PtOCl3 (P2/c) was studied in r2SCAN+rVV10, where its electrons per atom (filled shells, Pt 5d) equals 8.0, its band centre from the valence band top (filled shells, Pt 5d) equals -4.00 eV, its electrons per atom (filled shells, O 2p) equals 4.1, its band centre from the valence band top (filled shells, O 2p) equals -4.61 eV, its electrons per atom (filled shells, Cl 3p) equals 5.2 and its band centre from the valence band top (filled shells, Cl 3p) equals -3.06 eV.

La6RhPt5 (C2/m) was studied in DFT (r2SCAN), where its electrons per atom (filled shells, Pt 5d) equals 9.0 and its band centre from the Fermi level (filled shells, Pt 5d) equals -3.35 eV.